Computed values

Task: estimate the r2SCAN+rVV10 result for RbNbTe2 (P-6m2).
Answer: formation energy -0.77 eV/atom

Q: What does r²SCAN give for MgIrO₄ (P2₁/c, monoclinic)?
A: The formation energy is -1.46 eV/atom.

Task: estimate the r2SCAN+U result for NiPt₃O₆ (Cmmm, orthorhombic).
Answer: formation energy -0.82 eV/atom

Q: What does r2SCAN+rVV10 give for InSb₃S₆ (P2₁/m, monoclinic)?
A: The formation energy is -0.33 eV/atom.

Task: estimate the r2SCAN+rVV10 result for CeSe₂S (P2₁/m, monoclinic).
Answer: formation energy -1.50 eV/atom

Q: What does r2SCAN+rVV10 give for NH3 (P213)?
A: The formation energy is -0.36 eV/atom.

Task: estimate the r2SCAN+rVV10 result for Pm₇AgCl₁₂ (R-3, rhombohedral).
Answer: formation energy -2.16 eV/atom

Task: estimate the r²SCAN result for BaMn₂O₄(O₂)₂ (Fddd, orthorhombic).
Answer: formation energy -1.60 eV/atom

Q: What does r²SCAN give for Sn₂O(CN₂) (Pccn, orthorhombic)?
A: The formation energy is -0.40 eV/atom.

Task: estimate the r2SCAN+rVV10 result for Ca2MgAs2 (Cmc21).
Answer: formation energy -1.27 eV/atom

Task: estimate the r²SCAN result for Yb₂Si₂O₇ (C2/m, monoclinic).
Answer: formation energy -3.30 eV/atom

Task: estimate the r²SCAN result for Sc₃Ir₄Sn (R-3m, rhombohedral).
Answer: formation energy -0.90 eV/atom